Computed values

Ni9Pd2B10 (space group C2/m, monoclinic) by r2SCAN → E_form -0.22 eV atom⁻¹
Ti8Nb3SbO26 (space group P1, triclinic) by HSE06 → calculated E_gap 3.65 eV